First-principles data

Li$_{2}$BaMgP$_{2}$O$_{8}$ [P$\bar{3}$m1]; TPSS (remark: doubtful: it includes the strain energy of another functional's geometry); E$_{form}$ -2.59 eV per atom
AlBNAs [Pmm2]; DFT (PBE); E$_{form}$ -0.22 eV per atom
RbGaCuP$_{2}$ [P$\bar{4}$m2]; DFT (PBE) (remark: doubtful: it includes the strain energy of another functional's geometry); E$_{form}$ -0.17 eV per atom
MoGa$_{2}$ [P6$_{3}$/mmc]; DFT (r2SCAN); E$_{form}$ 0.26 eV per atom
ordered Cd$_{2}$In$_{0.5}$Ga$_{0.5}$O$_{3}$ [P2/m]; DFT (PBE); E$_{form}$ -1.20 eV per atom
TaWGe [P3m1]; PET-OMAD-S (machine-learned potential); E$_{form}$ 0.26 eV per atom
ordered W$_{0.5}$Mo$_{0.5}$N [P$\bar{3}$m1]; PET-OMat-S (machine-learned potential); E$_{form}$ -0.38 eV per atom
magnesium tin nitride (MgSnN$_{2}$) [R3m]; PW91; E$_{form}$ -0.37 eV per atom